Calculated properties

formula & space group & system & method & remark & maximum zone-center phonon frequency (no LO-TO splitting) [cm^-1] \\
\hline
Zr$_{2}$Pt$_{6}$B & Fm-3m & - & PET-MAD-S 1.6 (machine-learned potential) & without LO-TO splitting & 513 \\
MgTiGa$_{2}$ & P4/mmm & - & WC & without LO-TO splitting & 325 \\
Sr3Bi2S4Te2 & R-3m & - & rVV10 & without LO-TO splitting & 260 \\
Pt$_{5}$CdSi & P4/mmm & - & optB88-vdW & without LO-TO splitting & 348 \\
C2H4O2SSe & Pc & - & HSE06+D3(BJ) & without LO-TO splitting & 3220 \\
C$_{3}$H$_{6}$N$_{2}$S & P2$_{1}$/c & under 2 GPa pressure & r2SCAN+D3(BJ) & without LO-TO splitting & 3528 \\
LiAg2TaSe4 & P-42m & - & PET-OMat-S (machine-learned potential) & without LO-TO splitting & 357 \\
Ag$_{4}$SbBi & F-43m & - & DFT-PBEsol & without LO-TO splitting & 222 \\
Li$_{3}$Y$_{3}$Pd$_{2}$PtSi$_{3}$ & Imm2 & - & PET-OMAD-S (machine-learned potential) & without LO-TO splitting & 374 \\
WCu$_{2}$Al$_{8}$ & C2/m & - & PET-MAD-S 1.6 (machine-learned potential) & without LO-TO splitting & 391 \\
half-Heusler YNiBi & F-43m & biaxial ε$_{∥}$ = +2%, (001) plane & DFT-PBEsol & without LO-TO splitting & 181 \\
GeSeTe & - & 2D sheet, both in-plane lattice constants changed by +1% & SOGGA & without LO-TO splitting & 247 \\